DFT results

SG4 gives the point defect Ga_Zn (next to 6 Cu and 8 Zn) in Zn3Cu4 (I4/mmm) (1 in 15) (remark: doubtful: it includes the strain energy of another functional's geometry) a ΔE_sub of -0.03 eV.
hybrid DFT (HSE06) gives the point defect W_Ti (site 1 of 2) in hexagonal BTO (1 in 6) (remark: doubtful: it includes the strain energy of another functional's geometry) a ΔE_sub of 4.67 eV.
hybrid DFT (HSE06) gives the point defect Pt_Rh in ZnRhScMg (F-43m) (1 in 8) a ΔE_sub of -0.85 eV.
DFT (PBEsol) gives the point defect Ni_Ag in TaAgCl6 (R-3) (1 in 4) a ΔE_sub of 0.68 eV.
DFT (r2SCAN) gives Sb substituting for Si (3-fold site) in GeSi2C3 (Cm) (1 in 12) a ΔE_sub of 3.59 eV.
PET-OMat-S (machine-learned potential) predicts that the point defect P_Se (next to 2 Hg and 2 Zn) in Zn2HgSSe2 (Imm2) (1 in 10) has a ΔE_sub of 1.16 eV.
hybrid DFT (HSE06) gives the point defect Bi_Nb in AuNb3 (Pm-3n) (1 in 24) a ΔE_sub of 0.63 eV.
r²SCAN+SOC gives the point defect Sb_Zr (site 1 of 4) in Zr5Te6 (P-3m1) (1 in 15) (remark: doubtful: it includes the strain energy of another functional's geometry) a ΔE_sub of 3.12 eV.
DFT (r2SCAN) gives the point defect C_N in Mo3N2 (R-3m) (1 in 14) a ΔE_sub of 0.85 eV.
DFT (r2SCAN) predicts that the point defect S_N in InTi3N (R-3m) (1 in 7) (remark: doubtful: the cells may be in different spin or electronic states, so their differences needn't come from the stated change) has a ΔE_sub of 1.33 eV.
hybrid DFT (HSE06) predicts that the point defect Cl_S in Cd4SSe3 (Pmm2) (1 in 4) (remark: doubtful: it includes the strain energy of another functional's geometry) has a ΔE_sub of 0.74 eV.
hybrid DFT (HSE06) gives the point defect Hf_Zr (8-fold site) in Pt3Zr5 (P63/mcm) (1 in 20) a ΔE_sub of 0.03 eV.
MS-PBEl predicts that the point defect Si_P in In4NPAs2 (Pmm2) (1 in 4) (remark: doubtful: it includes the strain energy of another functional's geometry) has a ΔE_sub of 1.69 eV.
SevenNet-0+D3(BJ) (machine-learned potential) predicts that F substituting for Cl (site 2 of 3) in La2H2Cl3I (P3m1) (1 in 12) has a ΔE_sub of -1.52 eV.
PBEsol+D3(BJ) predicts that the point defect Ge_P in ADP (H6PNO4) (I-42d) (1 in 4) (remark: doubtful: it includes the strain energy of another functional's geometry) has a ΔE_sub of 5.04 eV.
PET-OMat-S (machine-learned potential) predicts that the point defect In_Sn in SnPd7 (Fm-3m) (1 in 4) has a ΔE_sub of 0.32 eV.
rev-vdW-DF2 predicts that Ge substituting for As in In4P3As (Pmm2) (1 in 4) (remark: doubtful: it includes the strain energy of another functional's geometry) has a ΔE_sub of 1.18 eV.
rev-vdW-DF2 predicts that the point defect S_Br (site 1 of 3) in C6NH6Br3 (P21/m) (1 in 6) has a ΔE_sub of 1.29 eV.
PET-OMat-S (machine-learned potential) predicts that Cr substituting for Pt in PtCu3 (Pm-3m) (1 in 8) has a ΔE_sub of 1.44 eV.
DFT (PBEsol) predicts that the point defect Sb_Sn (site 2 of 2) in Sn2NbHfS8 (P3m1) (1 in 6) (remark: doubtful: it includes the strain energy of another functional's geometry) has a ΔE_sub of 0.93 eV.
DFT (PBEsol) gives the point defect Ni_Rh in RhIr2Mo (Cmcm) (1 in 8) a ΔE_sub of 0.49 eV.
SevenNet-0+D3(BJ) (machine-learned potential) predicts that the point defect Sn_Sb (site 2 of 3) in BiSb3Se4Te2 (P1) (1 in 9) has a ΔE_sub of -0.41 eV.
PET-OMAD-S (machine-learned potential) predicts that the point defect Y_Ca in In5ZnCa (P4/mmm) (1 in 4) has a ΔE_sub of -0.22 eV.
PET-OMat-S (machine-learned potential) gives the point defect In_Bi (site 4 of 4) in Bi8Te3 (C2/m) (1 in 24) (remark: doubtful: it includes the strain energy of another functional's geometry) a ΔE_sub of 0.65 eV.
BEEF-vdW gives the point defect In_Sb in skutterudite Ru4SrSb12 (1 in 24) (remark: doubtful: it includes the strain energy of another functional's geometry) a ΔE_sub of 0.86 eV.
DFT (r2SCAN) predicts that F substituting for N in Hf3AlN (Cmcm) (1 in 6) has a ΔE_sub of 0.92 eV.
SOGGA11 predicts that the point defect Ga_Si (next to 5 Ni, 2 Pd and 2 Pt) in Ni5Pd2PtSi4 (Pm) (1 in 8) has a ΔE_sub of 0.17 eV.
DFT (PBEsol) gives the point defect Cd_Ga in GaZnAu2Sr (I-4m2) (1 in 5) a ΔE_sub of 0.36 eV.
hybrid DFT (HSE06) predicts that the point defect Si_As (site 2 of 2) in Cs2As3 (Fmmm) (1 in 18) has a ΔE_sub of 0.97 eV.
SevenNet-l3i5 (machine-learned potential) gives N substituting for O in LaRu4Cu3O12 (Im-3) (1 in 24) a ΔE_sub of 2.71 eV.
SevenNet-l3i5 (machine-learned potential) gives Al substituting for Ga (6-fold site) in BaIr2Ga3 (Cmcm) (1 in 12) a ΔE_sub of -0.63 eV.
hybrid DFT (HSE06) predicts that the point defect Zr_Ti in NbTi3N4 (Pm-3m) (1 in 12) has a ΔE_sub of 0.19 eV.